First-principles data

* AgCuAl in Imm2: DFT (PBEsol) atomic volume 14 Å³/atom
* GaAlAs$_2$ in Cm: DFT (PBEsol) cell length a 13.34 Å, cell length b 4.024 Å, c-axis lattice parameter 6.962 Å, theoretical density 4.450 g/cm3, mean NN distance 2.461 Å, conventional unit cell angle β 100.1 degrees
* Y2BiSbO7 in Imma: DFT (PBE) theoretical density 6.623 g/cm3, mean NN distance 2.136 Å, cell length a 7.506 Å, cell length b 7.658 Å, c-axis lattice parameter 10.83 Å, mean Sb-site bond distance (CN = 6) 2.005 Å
* lutetium tantalate in Immm: DFT (r2SCAN) CBM effective mass 1.64 m_0
* PtAg in P4/mmm: EAM (force field) elastic modulus C$_{44}$ 69.07 GPa
* Ga$_2$NSb in P3m1, in the Ga$_2$NAs lattice: revPBE+D3(BJ) average DOS within approximately ±0.2 eV of the Fermi level 0.276 states/eV per atom, mean Fermi speed 5.368 10⁵ m/s
* sulvanite copper niobium sulfide in P$\bar{4}$3m: DFT (LDA) E$_f$ -0.7 eV atom⁻¹
* Mg$_4$CdZnO$_6$ in P2/m: WC (remark: doubtful: it includes the strain energy of another functional's geometry) E$_f$ -2.2 eV atom⁻¹
* Ba$_2$MnFeO$_5$ in Fmmm: PBE+U E$_f$ -2.4 eV atom⁻¹
* InGaSb$_2$ in P3m1, -1% biaxial strain parallel to (0001): DFT (PBE) atomic volume 33 Å³/atom
* CsFePO4 in Pna21: PBE+U atomic volume 18 Å³/atom
* vanadium mononitride in F$\bar{4}$3m: PW91 average DOS within approximately ±0.2 eV of the Fermi level 1.066 states/eV per atom, mean Fermi speed 2.351 10⁵ m/s